## trigonal B5AlP4As2 (P3m1, #156)
PBEsol results
volume: 13.5 Å³/atom

## hexagonal Ta2As (P-62m, #189)
HSE06 results
remark: without LO-TO splitting
highest zone-center phonon: 312 cm-1

## hexagonal Sc3IrIn2Al3 (P-62m, #189)
PET-OMAD-S (machine-learned potential) results
formation energy: -0.63 eV/atom

## rhombohedral LuLaC2 (R-3m, #166)
PBEsol results
bulk modulus: 110 GPa

## orthorhombic yttrium monoaluminate (YAlO3) (Pnma, #62), under biaxial strain of -1.6% in the (001) plane
r²SCAN results
remark: without LO-TO splitting
highest zone-center phonon: 767 cm-1

## trigonal Hg5MnSe2Te4 (P3m1, #156)
r2SCAN+rVV10 results
remark: not the ground state
density of states within about 0.4 eV of the Fermi level: 0.057 states/eV per atom
spin polarisation near the Fermi level: 35.46 %
largest spin moment on one atom: 4.527 μB

## rhombohedral Ba3Lu4O9 (R32, #155), under biaxial strain of +2% in the (0001) plane
SevenNet-0 (machine-learned potential) results
energy relative to the unstrained cell: 9.947 meV/atom
mean in-plane stress, positive in tension: 4.751 GPa

## L12 CrPt3 (Pm-3m)
LDA results
remark: without LO-TO splitting
highest zone-center phonon: 207 cm-1

## TaNiCo4 (F-43m)
TM results
magnetic moment: 0.80 μB/atom

## rhombohedral ordered HgS0.2Se0.2Te0.6 (R3m, #160), +2% strain along [0001], no Poisson relaxation
r²SCAN results
remark: without LO-TO splitting
highest zone-center phonon: 233 cm-1

## 1T-titanium disulphide, +2% strain along [11-20], no Poisson relaxation
r2SCAN+rVV10 results
energy relative to the unstrained cell: 3.214 meV/atom
uniaxial stress, positive in tension: 2.985 GPa

## tetragonal CsTl2NbSe4 (I-42m, #121), lattice fixed to that of RbTl2NbSe4
PBEsol results
theoretical smallest direct gap: 1.839 eV

## KSbTe2 (P4mm)
PBEsol results
lowest optical phonon at the zone centre (negative if imaginary): -73.85 cm⁻¹

## orthorhombic ordered Al0.75Ga0.25P0.5As0.5 (Amm2, #38), -1.6% axial strain in the [100] direction
PBEsol results
remark: without LO-TO splitting
highest zone-center phonon: 421 cm-1

## K2HfH6 (P-62m)
BLYP results
volume: 13.2 Å³/atom

## CuAu-ordered copper indium disulfide (P-4m2, #115), under biaxial strain of +3% in the (110) plane, other dimensions fixed
HSE06 results
theoretical band gap: 1.02 eV
experiment: unstrained CuInS2 (phase not stated): band gap = 1.45 eV (photocathode material)

## triclinic K3ZnF6 (P-1, #2), under biaxial strain of -1.5% in the (001) plane
r²SCAN results
longest distance from F to its first shell of neighbours: 1.969 Å
strain normal to the (001) plane: 2.041 %

## IrN2 (P21/c), +1.2% uniaxial strain along [010]
SevenNet-l3i5 (machine-learned potential) results
energy relative to the unstrained cell: 2.105 meV/atom
uniaxial stress, positive in tension: 5.872 GPa

## rhombohedral CaB2SiO6 (R-3, #148)
PET-MAD-S 1.6 (machine-learned potential) results
lowest optical phonon at the zone centre (negative if imaginary): 197.5 cm⁻¹
mean lattice thermal conductivity at 300 K: 15.16 W/(m K)
lattice thermal conductivity across the c axis at 300 K: 17.76 W/(m K)
lattice thermal conductivity along the c axis at 300 K: 9.969 W/(m K)
mean lattice thermal conductivity at 300 K with a single isotope of each element: 15.41 W/(m K)

## rhombohedral NaSc2BiO6 (R3, #146)
PBEsol results
bulk modulus: 121 GPa

## rhombohedral ScGa3Se2Te4 (R3m, #160), lattice fixed to that of ScSb3Se2Te4
LDA results
density of states within about 0.2 eV of the Fermi level: 0.480 states/eV per atom

## Ca2ScC3 (Immm), on the lattice of Ca2ScO3
HSE06 results
theoretical band gap: 0.00 eV

## hexagonal CsPbSb (P63mc, #186)
LDA results
formation energy: -0.38 eV/atom

## Ag2Hg2P2Se7S (P1)
PET-OMAD-S+D3(BJ) (machine-learned potential) results
formation energy: -0.12 eV/atom

## Zn2SiO4 (I-42m), +1% uniaxial strain along [001]
r²SCAN results
lattice constant a: 4.715 Å
lattice constant c: 7.778 Å
density: 4.279 g/cm³
mean distance to the nearest neighbour: 1.731 Å
shortest distance from Zn to its first shell of neighbours: 1.974 Å
longest distance from Zn to its first shell of neighbours: 1.974 Å
experiment: unstrained Zn2SiO4 (willemite, R-3): density = 3.9 g/cm³

## rhombohedral Bi2ScAlO6 (R3, #146)
LDA results
highest zone-centre vibration of the computed cell: 709.9 cm⁻¹
energy of mixing from BiAlO3 and BiScO3 in the R3c structure: 3.293 meV/atom

## 4H-Cu (P63/mmc)
PBEsol results
remark: doubtful: the k-mesh, or the interpolation on it, may be too coarse
thermal expansion coefficient across the c axis at 300 K: 13.23 10⁻⁶/K
thermal expansion coefficient along the c axis at 300 K: 15.80 10⁻⁶/K
experiment: Cu (Fm-3m): linear thermal expansion coefficient = 16.5 10⁻⁶/K (wire), linear thermal expansion coefficient = 16.8 10⁻⁶/K (hard-drawn)

## TiNiCu (I4mm)
HSE06 results
formation energy: -0.29 eV/atom

## Sr2OPo (P4/nmm), +3% shear strain between [001] and [110]
PBEsol results
remark: without LO-TO splitting
highest zone-center phonon: 382 cm-1

## triclinic AgTlSnCl5F (P1, #1)
r²SCAN results
highest zone-centre vibration of the computed cell: 478.8 cm⁻¹
energy of mixing from AgTlSnF6 and AgTlSnCl6 in the P312 structure: -15.18 meV/atom

## NaScAs2O7 (C2)
r2SCAN+D3(BJ) results
theoretical band gap: 4.62 eV

## monoclinic ordered LiTlS0.5Te1.5 (C2, #5)
r2SCAN+D3(BJ)-ATM results
electron effective mass: 0.20 m_e